Computed values

formula  symmetry  system  method  remark  result
Hf4GaC2  Cmcm  (023) surface  r2SCAN  -  E_surf 2.15 J/m^2
Mg14CdFeSi8O32  P-1  -  r2SCAN+U  the magnetic order is undecided  magnetic moment per atom 0.07 μB per atom